Calculated properties

compound, case, method, E_form [eV]
HfTiVSe6, "neutral Se vacancy (next to 2 Ti and 1 V) in a sheet, 27-atom cell, from the pure elements", SevenNet-l3i5 (machine-learned potential), 1.10